First-principles data

compound  symmetry  system  theory  WF [eV]  experiment
BaMg5Zn2  Immm  (1 0 0) surface plane  DFT (r2SCAN)  3.27  -
Heusler Co2FeGa  -  (2 1 0) surface plane  DFT (r2SCAN)  4.28  -
Mn4FeGe3  P-31m  (0001) surface  DFT (r2SCAN)  4.14  -
B2 CaCd  Pm-3m  (111) surface  DFT (r2SCAN)  2.93  -
Mo4FeB3  I4/mcm  (0 0 1) surface plane  DFT (r2SCAN)  4.73  -
Hf2TiN2  C2/m  (2 0 -1) surface plane  DFT (r2SCAN)  3.07  -
Zr5CuBi3  P63/mcm  (0001) surface plane  r2SCAN+rVV10  3.40  -
Ti6N5  C2/m  (10-1) surface  DFT (r2SCAN)  2.95  -
Nb2CP  P63/mmc  (10-12) surface  DFT (PBEsol)  3.60  -
LuFe4Ge2  Pnnm  (1 3 0) surface plane  DFT (r2SCAN)  4.22  -
Y2Ga7  C2/m  (110) surface  DFT (r2SCAN)  4.09  -
MnNi7As2  I4/mmm  (101) surface  DFT (r2SCAN)  4.48  -
Cr3FeAs4  P2/m  (0 1 1) surface plane  DFT (r2SCAN)  5.04  -
Sc3Ga4  Immm  (1 1 2) surface plane  DFT (PBEsol)  3.88  -
Hf4GaC2  P63/mmc  (20-21) surface plane  DFT (r2SCAN)  3.62  -
CaBi2  Cmcm  (1 3 1) surface plane  r2SCAN+rVV10  3.96  -
Y3TaN4  Cmmm  (2 0 1) surface plane  DFT (r2SCAN)  1.61  -
PrRh2Ge2  I4/mmm  (1 0 3) surface plane  DFT (r2SCAN)  4.09  -
Pm2YSi2  P4/mbm  (1 1 0) surface plane  DFT (r2SCAN)  2.79  -
TiCuGeAs  P4/nmm  (1 1 2) surface plane  DFT (r2SCAN)  4.58  -
Nb2Mo  I4/mmm  (1 1 2) surface plane  DFT (r2SCAN)  3.80  -
TiIrGe  Pnma  (1 0 0) surface plane  DFT (r2SCAN)  3.56  -
TiMo7  P4/mmm  (1 1 2) surface plane  DFT (r2SCAN)  4.52  -
Y5Ge3  P63/mcm  (11-22) surface plane  DFT (r2SCAN)  3.24  -
TiCuSiAs  P4/nmm  (113) surface  DFT (r2SCAN)  4.58  -
Y4HfN5  I4  (1 3 0) surface plane  DFT (r2SCAN)  1.74  -
Hf5BN4  I4/m  (1 1 0) surface plane  DFT (r2SCAN)  2.34  -
PrNi2Ge2  I4/mmm  (1 0 5) surface plane, without spin polarization  DFT (r2SCAN)  3.70  -
Lu5Ge3  P63/mcm  (11-22) surface plane  DFT (r2SCAN)  3.47  -
Co6AlSi  P4/mmm  (1 1 2) surface plane  DFT (r2SCAN)  4.93  -
tetragonal dimolybdenum nitride  -  (1 0 1) surface plane  DFT (r2SCAN)  3.87  Mo2N (phase not stated): work function 5.33 eV
Cu3SnTe4  I-42m  (1 0 1) surface plane  r2SCAN+rVV10  5.09  -